Computed values

a 6-layer stack of BN in Ab Ca Bc Ca Ab Bc stacking (stacking written from the bottom layer up, anion sites capitalized) was studied in optB86b-vdW (remark: not checked against measurements; this method probably binds layers somewhat too strongly), where its E_b per interface equals 25.66 meV Å⁻².
Within rev-vdW-DF2, a 3-layer stack of MoS2 in AbA BcB AbA stacking (sites lettered from the bottom, anions in capitals) (remark: not checked against measurements; this method probably binds layers somewhat too strongly) is found to have an E_b per interface of 22.62 meV Å⁻².
Within DFT-LDA, a 5-layer stack of MoSe2 in AbA BcB CaC BcB CaC stacking (sites lettered from the bottom, anions in capitals) (remark: not checked against measurements; the LDA lacks long-range dispersion) is found to have an E_b per interface of 12.86 meV Å⁻².
a 5-layer stack of WSe2 in AbA BcB CaC AbA BaB stacking (sites lettered from the bottom, anions in capitals) was studied in rev-vdW-DF2 (remark: not checked against measurements; sensitive to the choice of valence shells), where its E_b per interface equals 22.64 meV Å⁻².